Calculated properties

Formula	Space group	System	Theory	Remark	Result
orthorhombic FeIn2	No. 69	on the lattice of FeSn2	v2-sregTM	-	near-Fermi-level density of states (DOS, window half-width ≈ 0.4 eV) 0.584 states/eV per atom; highest spin moment of any atom 2.052 μ_B
RuTaO4	I41md	-	PBEsol	-	near-Fermi-level density of states (DOS, window half-width ≈ 0.4 eV) 0.368 states/eV per atom; degree of spin polarisation around E_F -0.78 %; highest spin moment of any atom 0.416 μ_B
ScTe2	C2/m	-	HSE03	-	near-Fermi-level density of states (DOS, window half-width ≈ 0.4 eV) 0.290 states/eV per atom
rhombohedral niobium(IV) sulfide	No. 166	-	GFN1-xTB (tight binding)	-	near-Fermi-level density of states (DOS, window half-width ≈ 0.4 eV) 0.905 states/eV per atom
monoclinic Ba2CaSr3F6	No. 12	-	optB88-vdW	-	near-Fermi-level density of states (DOS, window half-width ≈ 0.4 eV) 0.434 states/eV per atom
YPt3P	P4mm	-	AM05	-	near-Fermi-level density of states (DOS, window half-width ≈ 0.4 eV) 0.471 states/eV per atom
monoclinic MnCoNi10	No. 12	-	r²SCAN	-	near-Fermi-level density of states (DOS, window half-width ≈ 0.4 eV) 0.902 states/eV per atom; degree of spin polarisation around E_F -68.41 %; highest Γ-point phonon frequency of the simulation cell 308.6 cm⁻¹; highest spin moment of any atom 3.596 μ_B; alloy formation enthalpy from the Cmmm parent compounds MnNi5 and CoNi5 -2.581 meV atom⁻¹
orthorhombic ordered Nb2Te0.5Se0.5	No. 74	-	HSE06+D3(BJ)	-	near-Fermi-level density of states (DOS, window half-width ≈ 0.4 eV) 0.443 states/eV per atom; highest Γ-point phonon frequency of the simulation cell 275.2 cm⁻¹; alloy formation enthalpy from the P4/nmm parent compounds Nb2Se and Nb2Te 12.05 meV atom⁻¹
monoclinic Cu2PbSTeSe	No. 4	-	PBEsol	-	near-Fermi-level density of states (DOS, window half-width ≈ 0.4 eV) 0.658 states/eV per atom; G_Hill 7.27 GPa; VRH Young's modulus 20.88 GPa; polycrystalline Poisson's ratio ν (Hill average) 0.436; longitudinal wave speed c_L in a polycrystal 3.133 km s⁻¹; speed of sound (shear waves, polycrystal) 1.058 km s⁻¹
orthorhombic TaNb2Hg6In3	No. 65	on the lattice of TaNb2Au6In3	r²SCAN	-	near-Fermi-level density of states (DOS, window half-width ≈ 0.4 eV) 0.597 states/eV per atom
CuPdAu7	P312	-	MS1	-	near-Fermi-level density of states (DOS, window half-width ≈ 0.4 eV) 0.318 states/eV per atom
tetragonal AgCuGa4	No. 123	-	BEEF-vdW	-	near-Fermi-level density of states (DOS, window half-width ≈ 0.4 eV) 0.340 states/eV per atom
orthorhombic Ta4Nb2V	No. 65	-	PBEsol	-	near-Fermi-level density of states (DOS, window half-width ≈ 0.4 eV) 0.997 states/eV per atom; G_Hill 56.62 GPa; VRH Young's modulus 155.0 GPa; highest Γ-point phonon frequency of the simulation cell 336.0 cm⁻¹; alloy formation enthalpy from the P6/mmm parent compounds Ta4V3 and Ta4Nb3 4.256 meV atom⁻¹; polycrystalline Poisson's ratio ν (Hill average) 0.369
tetragonal Co8Al3C	No. 89	-	LDA	-	near-Fermi-level density of states (DOS, window half-width ≈ 0.4 eV) 1.268 states/eV per atom; degree of spin polarisation around E_F -50.41 %; highest spin moment of any atom 0.952 μ_B
Pt9Al2In	P-3m1	-	SCAN+rVV10	-	near-Fermi-level density of states (DOS, window half-width ≈ 0.4 eV) 0.507 states/eV per atom
triclinic CdNSe2S	No. 2	-	vdW-DF-cx	-	near-Fermi-level density of states (DOS, window half-width ≈ 0.4 eV) 0.186 states/eV per atom
tetragonal niobium(IV) fluoride	No. 139	-	r²SCAN	-	near-Fermi-level density of states (DOS, window half-width ≈ 0.4 eV) 0.525 states/eV per atom
BaSr3Al8	P3m1	on the lattice of BaCa3Al8	PBEsol	-	near-Fermi-level density of states (DOS, window half-width ≈ 0.4 eV) 0.485 states/eV per atom
orthorhombic TiTaMnRu	No. 35	-	r²SCAN	-	near-Fermi-level density of states (DOS, window half-width ≈ 0.4 eV) 0.247 states/eV per atom; highest Γ-point phonon frequency of the simulation cell 336.8 cm⁻¹
monoclinic LaRh	No. 11	-	HSE12+SOC	-	near-Fermi-level density of states (DOS, window half-width ≈ 0.4 eV) 0.316 states/eV per atom
orthorhombic Sc2HfC2	No. 71	-	GAM	-	near-Fermi-level density of states (DOS, window half-width ≈ 0.4 eV) 0.448 states/eV per atom
orthorhombic Ca2Pt5AuAl4	No. 65	+0.75% uniaxial strain along [001]	HSE12	doubtful	near-Fermi-level density of states (DOS, window half-width ≈ 0.4 eV) 0.235 states/eV per atom
tetragonal TiNiPd2	No. 123	-	vdW-DF2	-	near-Fermi-level density of states (DOS, window half-width ≈ 0.4 eV) 1.134 states/eV per atom; alloy formation enthalpy from the Pm-3m parent compounds TiNi3 and TiPd3 34.99 meV atom⁻¹
TiWRhGa	Imm2	-	HISS	-	near-Fermi-level density of states (DOS, window half-width ≈ 0.4 eV) 0.952 states/eV per atom
orthorhombic SrMgPdSi2	No. 22	-	PBEsol	-	near-Fermi-level density of states (DOS, window half-width ≈ 0.4 eV) 0.352 states/eV per atom
L12 CrPd3	-	-1% uniaxial strain along [001]	PBEsol	-	near-Fermi-level density of states (DOS, window half-width ≈ 0.4 eV) 1.151 states/eV per atom; highest Γ-point phonon frequency of the simulation cell 261.0 cm⁻¹; highest spin moment of any atom 3.013 μ_B; energy relative to the unstrained structure 0.550 meV atom⁻¹; uniaxial stress (tension positive) -1.268 GPa
orthorhombic Sc3GaSi2	No. 71	-	optB86b-vdW	-	near-Fermi-level density of states (DOS, window half-width ≈ 0.4 eV) 0.554 states/eV per atom
C14 Be2W	P63/mmc	-	LDA	-	near-Fermi-level density of states (DOS, window half-width ≈ 0.4 eV) 0.246 states/eV per atom
rhombohedral Lu6TaO12	No. 148	-	HSE03	doubtful: the average over energy may be far from the value at the Fermi level itself, and can even change the other way	near-Fermi-level density of states (DOS, window half-width ≈ 0.4 eV) 0.444 states/eV per atom
orthorhombic V6CN5	No. 38	on the lattice of Ta6CN5	r²SCAN	-	near-Fermi-level density of states (DOS, window half-width ≈ 0.4 eV) 0.315 states/eV per atom
trigonal Zr3AlCN	No. 164	-	HSE06	-	near-Fermi-level density of states (DOS, window half-width ≈ 0.4 eV) 0.312 states/eV per atom
monoclinic Y2Ag2Sn	No. 10	-	r2SCAN+D3(BJ)-ATM	-	near-Fermi-level density of states (DOS, window half-width ≈ 0.4 eV) 0.627 states/eV per atom